Simulation summary

Q: What does hybrid DFT (HSE06) give for tetragonal ordered Cd$_{0.4}$Zn$_{0.6}$Te (space group I$\bar{4}$m2) (under +2.4% shear between [100] and [001])?
A: The lowest optical phonon at the zone centre (negative if imaginary) is 33.91 cm⁻¹.

Task: estimate the DFT (LDA) result for cubic VRuIrGa (space group F$\bar{4}$3m).
Answer: elastic constant C12 262.6 GPa, elastic constant C44 108.9 GPa, largest spin moment on one atom 0.691 μB, Poisson's ratio (Hill average) 0.398, longitudinal speed of sound in a polycrystal 5.254 km/s and transverse speed of sound in a polycrystal 2.162 km/s

Task: estimate the EV93 result for tetragonal Cd$_3$WN$_4$ (space group I$\bar{4}$2m) (remark: doubtful).
Answer: hole mass (harmonic mean over directions) 1.674 m_e

Q: What does HISS give for tetragonal KAlSiO$_4$ (space group I$\bar{4}$) (+1.2% equibiaxial strain in (110))?
A: The computed band gap is 7.28 eV.

Q: What does DFT (LDA) give for Sc2SbBi (space group P63/mmc) (+1.5% biaxial strain in the (0001) plane)?
A: The computed band gap is 0.00 eV.

Task: estimate the PET-OMat-S (machine-learned potential) result for tetragonal Mn$_8$BC$_3$ (space group P422).
Answer: shear modulus (Hill average) 81.24 GPa, Young's modulus (Hill average) 220.4 GPa, highest zone-centre vibration of the computed cell 579.2 cm⁻¹, Poisson's ratio (Hill average) 0.357, longitudinal speed of sound in a polycrystal 6.840 km/s and transverse speed of sound in a polycrystal 3.228 km/s

Q: What does PET-OMAD-S (machine-learned potential) give for orthorhombic Ba$_3$SSe$_2$ (space group Immm)?
A: The formation energy is -2.05 eV/atom.

Q: What does DFT-PBEsol give for monoclinic YInGe$_2$O$_7$ (space group C2)?
A: The lowest optical phonon at the zone centre (negative if imaginary) is 77.04 cm⁻¹, the mean electronic relative permittivity is 3.768 and the long-wavelength refractive index (mean over directions) is 1.941.

Q: What does hybrid DFT (HSE06) give for ordered GeS$_{0.25}$Se$_{0.25}$Te$_{0.5}$ (space group R3m)?
A: The computed smallest direct gap is 1.030 eV.

Task: estimate the hybrid DFT (HSE06) result for Ba3B2Ti3O12 (space group P-62m) (+0.8% biaxial strain in the (0001) plane).
Answer: computed band gap 3.76 eV

Task: estimate the HISS+SOC result for trigonal CSi$_3$ (space group P3m1).
Answer: density of states within about 0.4 eV of the Fermi level 0.082 states/eV per atom

Q: What does rSCAN give for rhombohedral LiScTe$_2$ (space group R$\bar{3}$m)?
A: The computed smallest direct gap is 1.463 eV.

Task: estimate the DFT-PBEsol result for monoclinic Be$_2$HF$_3$ (space group C2).
Answer: mean electron effective mass 2.88 m_e

Task: estimate the DFT (r2SCAN) result for CsBrF2 (space group R-3m) (-0.75% biaxial strain in the (0001) plane).
Answer: strain normal to the (0001) plane 0.496 %

Q: What does PBEsol+DMFT give for rhombohedral Na$_2$MoBr$_6$ (space group R$\bar{3}$)?
A: The largest lasting moment of a d shell in the paramagnet is 1.916 μB, the largest instantaneous moment of a d shell is 2.354 μB and the mass enhancement of the quasiparticles is 3.302.

Q: What does AM05 give for tetragonal La$_2$Zn$_2$AsSbO$_2$ (space group P4mm) (+2.4% equibiaxial strain in (001))?
A: The volume is 20.0 Å³/atom.